[r2SCAN+rVV10] a free-standing (100) film of 8 cation layers cut from tetragonal (P42/nmc) ZrO2, indexed on a 3.6 × 3.6 × 5.2 Å cell, with 2 × (O replaced by 2 F) on each face per 37 Å² cell (remark: not checked against measurements): mean QTAIM charge of the cations in cation plane 1 from the surface (top and bottom averaged) = 2.71 e, mean QTAIM charge of the cations in cation plane 2 from the surface (top and bottom averaged) = 2.72 e, mean QTAIM charge of the cations in cation plane 3 from the surface (top and bottom averaged) = 2.69 e, mean QTAIM charge of the cations in cation plane 4 from the surface (top and bottom averaged) = 2.69 e
[r2SCAN+rVV10] unsupported 4-cation-layer (011) slab cleaved from ferroelectric o-Hf0.5Zr0.5O2 (Pca21), spontaneous polarization along c, Hf/Zr/Hf/Zr plane sequence, bare slab (remark: not checked against measurements; it may have no barrier to the lower form; only metastable): average Bader charge per cation in cation layer 1 from the P+ surface = 2.57 e, average Bader charge per cation in cation layer 2 from the P+ surface = 2.64 e, average Bader charge per cation in cation layer 3 from the P+ surface = 2.64 e, average Bader charge per cation in cation layer 4 from the P+ surface = 2.61 e